{"formula": "V_O defect in the interface region of a-La2O3 on a-SiO2", "case": "a-SiO2 side, 6.0 Å from interface 1, site with 2 Si nearest neighbors", "xc": "hybrid DFT (HSE06)", "remark": "one site in one model; a metastable level; this method missed its lab check; includes rebonding", "ε_vert(+2→+1) − E_VBM(a-La2O3) [eV]": 3.83, "lattice relaxation energy following the vertical +2 → +1 transition [eV]": 3.16, "ΔQ = (Σ m_i ΔR_i²)^½ between charge states +2 and +1 [amu^½ Å]": 9.8}
{"formula": "V_O defect in the interface region of a-La2O3 on a-HfO2", "case": "a-La2O3 side, 4.5 Å from interface 2, site with 4 La nearest neighbors", "xc": "hybrid DFT (HSE06)", "remark": "one site in one model; the glass itself may hold the carrier; this method missed its lab check; includes rebonding", "ε_vert(+1→0) − E_VBM(a-La2O3) [eV]": 4.75, "lattice relaxation energy following the vertical +1 → 0 transition [eV]": 0.72, "ε_vert(0→+1) − E_VBM(a-La2O3) [eV]": 3.31, "lattice relaxation energy following the vertical 0 → +1 transition [eV]": 0.73, "ΔQ = (Σ m_i ΔR_i²)^½ between charge states +1 and 0 [amu^½ Å]": 13.0}